| Crystal | Space group | Case | Functional | Remark | Result |
|---|---|---|---|---|---|
| c-In2O3 | - | C_O–W_In pair, lowest formation energy configuration for each q | r2SCAN | not checked against measurements | (3+/+) transition level above the valence band 1.01 eV; pressure derivative of the (+3/+1) level position above the valence-band maximum -17 meV/GPa; pressure coefficient of the energy separation from the (+3/+1) level up to the CBM 51 meV/GPa |
| amorphous Ta2O5 surface with an OH density of 4.7 nm⁻² | - | reaction O-H* + Ti(OiPr)4 → O-Ti(OiPr)3* + iPrOH (first ligand exchange), in-plane supercell area 1.27 nm² | r2SCAN+rVV10 | this method missed its lab check on barriers; one patch of a glass that a learned potential made; the path ends above the lowest product, and the step's own rise may be far lower | effective energy barrier including the desorption step (largest climb from any state to any later state) 1.25 eV |
| β-Ga2O3 | C2/m | Mg_Ga–V_Ga pair, on two Ga sites with 4 and 6 O neighbours (mean bond lengths 1.84 and 2.00 Å, respectively), total moment 1 μB at q = +1 and 2 μB at q = 0, metastable geometry at q = +1 and 0 | HSE06 | the same atoms are lower as another defect; may be a broken-symmetry spin state; one charge is never the lowest (negative U); the pair isn't bound at some charges; the carrier changes its orbital on the way; the host also self-traps holes; such barriers missed their lab check, and real ones can be far lower | Marcus barrier for valence-band hole capture by the 0 charge state 0.00 eV |
| Ge(100)-(2×1) with one SH and one H on each dimer, all SH on the same side of the dimer row | - | etch step (*Ge)2(*GeH)Ge(SH) + HF(g) + HF(g) → (*Ge)(*GeH)GeF(SH) + *GeH + HF(g) (HF breaking the Ge-Ge back bond, with a second HF as the proton's relay), site Ge with starting Ge–S and Ge–Ge distances of 2.26 and 2.45, 2.46, 2.50 Å, cell 1.28 nm² | RPBE//r2SCAN+rVV10 | not checked against measurements; a better way to the gas may need less | E_des of the gaseous product 0.09 eV |
| O vacancy in amorphous In–Ga–Mg–O with a cation ratio In:Ga:Mg of 1:1:1 | - | averaged over sites | HSE06 (relaxed in HSE06) | a learned potential made the glass; not checked against measurements; the RPA puts such levels lower in energy; at some sites another trap is over 1 eV lower | (2+/0) transition level below the conduction band 0.37 eV; depth of the ε(+2/0) transition level below the CBM, after any downhill hop at each charge 0.25 eV; +2/0 thermodynamic charge-state transition level below the conduction band minimum, one site for both charges 0.50 eV |
| adlayer of chd on Al/Ru-terminated RuAl(110) | - | 1.77 nm² cell, chd: 1,3-cyclohexadiene | rev-vdW-DF2 | not checked against measurements | average chemisorption or physisorption energy per adsorbate at 0.6 per nm², negative if bound -2.12 eV; average chemisorption or physisorption energy per adsorbate at 1.1 per nm², negative if bound -2.16 eV; average chemisorption or physisorption energy per adsorbate at 1.7 per nm², negative if bound -2.15 eV; average chemisorption or physisorption energy per adsorbate at 2.3 per nm², negative if bound -2.16 eV; average chemisorption or physisorption energy per adsorbate at 3.4 per nm², negative if bound -1.49 eV; average chemisorption or physisorption energy per adsorbate at 3.9 per nm², negative if bound -1.29 eV |
| vacant O site near the boundary between non-crystalline La2O3 and non-crystalline SiO2 | - | interface 1, depth 1.6 Å into a-SiO2, 2 silicon neighbors | HSE06 | one site in one model; a metastable level; the defect moves or rebonds away from this site; a nearby site is lower; a lower state of another sort isn't counted; not converged with the cell's size; this method missed its lab check | ε(+2/+1) − E_VBM, a-La2O3 4.34 eV; Ec − E(+2/+1), amorphous La2O3 0.38 eV; ε(+2/+1) − E_VBM, a-SiO2 6.38 eV; Ec − E(+2/+1), amorphous SiO2 1.09 eV |
| diamond(111), with one H on each top C atom, after replacing 18.3 H per nm² by F | - | 0.88 nm² slab cell | r2SCAN+rVV10 | this method missed its lab check on level shifts | vacuum level shift relative to the unmodified surface, referenced to the electrostatic potential deep in the slab 4.69 eV |